Calculated properties

C4Cu4N4SSe3 [Cm] by HSE06 → ΔH_f 0.16 eV/atom
Al3AsBP3 [Cm] by PBEsol → Voigt–Reuss–Hill shear modulus 54.18 GPa, Young's modulus (Voigt–Reuss–Hill average) 136.3 GPa, highest zone-center phonon frequency of the computed cell 675.4 cm⁻¹, energy of mixing ΔE_mix (reference states: Al3BAs4 and Al3BP4, both in space group Cm) -24.72 meV/atom, ν_H 0.258, empirically predicted hardness H_V 8.181 GPa
Cr3CuTe8Ti [R3m] by AM05 (remark: doubtful: it includes the strain energy of another functional's geometry) → energy of mixing ΔE_mix (reference states: Ti4CuTe8 and Cr4CuTe8, both in space group F-43m) 3.828 meV/atom
YSbS3 [P21/m], (010) surface, 10.1 Å film by PBEsol → γ_surf 0.50 J m⁻²
C3NbTaTi2 [R3m], (11-20) slab, film thickness 6.2 Å by r²SCAN → γ_surf 3.34 J m⁻²
Al3As4Ga2P [R3m], zinc at the aluminum position (ZnAl) (site 2 of 3), substitution level 1/21 by HSE06 (remark: doubtful: it includes the strain energy of another functional's geometry) → substitution energy 1.67 eV
Ni2PtSi4 [R-3m] by LDA → DOS near E_F (about ±0.2 eV) 0.272 states/eV per atom
As3Ga5InSb3 [Cm] by LDA (remark: doubtful: it includes the strain energy of another functional's geometry) → ΔH_f -0.17 eV/atom
BaNiO3 [P63mc], Mg substituting for Ni, 1 in 6 by DSH (remark: doubtful: the cells may be in different spin or electronic states, so their differences needn't come from the stated change) → computed largest E_g near the Fermi energy 1.010 eV, computed energy of the lowest unoccupied state relative to the highest occupied state 1.010 eV
stannite-type CuMn2InSe4 [I-42m], Cr substituting for Mn, 1 in 8 by HSE06 (remark: doubtful) → computed largest E_g near the Fermi energy 1.658 eV
BaCr2K2O8 [R-3m] by r²SCAN → unit-cell parameter a 5.707 Å, unit-cell edge length c 21.56 Å
Ga2GeO5 [Pnnm], carbon at the gallium position (CGa) (5-fold site), substitution level 1/8 by r²SCAN+D3(BJ)-ATM (remark: doubtful) → net spin magnetic moment per cell 0.500 Bohr magnetons, highest spin moment of any atom 0.090 Bohr magnetons
Ga2Mg3Pd3 [Cmcm], (001) slab, film thickness 19.6 Å by r²SCAN → mean nearest-neighbour (NN) spacing 2.578 Å, separation of the film's two opposite outermost atomic planes 17.87 Å, minimum atomic pair distance r_min 2.490 Å
Ga4SSe3 [Pmc21], arsenic at the selenium position (AsSe) (site 3 of 3), substitution level 1/12 by HSE06+D3(BJ) (remark: doubtful: it includes the strain energy of another functional's geometry) → substitution energy 2.03 eV
HfNb2Se6 [C2/m], isolated sheet, 1 layer thick by SG4 → E_vac − E_F 5.04 eV
Cl6PdTl2 [Fm-3m] by LDA → volume per atom 23.1 Å³/atom
AgAu2 [Cmcm], (100) slab, film thickness 4.1 Å by r²SCAN (remark: doubtful) → E_vac − E_F 4.84 eV
NaGeSb [P63mc] by PBEsol → volume per atom 27.4 Å³/atom
AsCdPSi [Cc], mercury at the cadmium position (HgCd), substitution level 1/8 by r²SCAN → unit-cell parameter a 8.207 Å, b 8.212 Å, unit-cell edge length c 6.698 Å, average distance from the dopant site to its 4 nearest neighbors 2.610 Å, relative variation of the volume per atom 0.000 %
NaLiBe2As2 [P-3m1], (11-20) surface, 7.6 Å film by PBEsol → γ_surf 0.64 J m⁻²
ReB2-type RuB2 [P63/mmc], (10-10) surface, 5.0 Å film by r²SCAN → mean nearest-neighbour (NN) spacing 1.865 Å, separation of the film's two opposite outermost atomic planes 3.168 Å, minimum atomic pair distance r_min 1.722 Å
Co2Pt5Ni5 [C2/m] by optPBE-vdW → DOS near E_F (about ±0.4 eV) 1.343 states/eV per atom, degree of spin polarisation around E_F -38.85 %, highest spin moment of any atom 1.855 Bohr magnetons
BaRhZn2 [R3m], (11-20) surface, 4.4 Å film by PBEsol → γ_surf 0.80 J m⁻²
Hf6MnP2 [P-62m] by r²SCAN → computed band gap E_g 0.00 eV